Simulation summary

[harmonic transition-state theory on r²SCAN+rVV10//rev-vdW-DF2] reaction Mo(C6H6)(CO)3* → Mo(cyclo[CCHCHCHCHCH])(CO)3* + H* on Mo(110) (remark: the same calculation in rev-vdW-DF2 missed its lab check on barriers; an adsorbate's ring lies on the surface, and has nearly left its metal; it probably has a faster way to split): log₁₀(k_−1/s⁻¹), reverse step, per site with θ = 1 for each reacting adsorbate, T = 300 °C = 0.0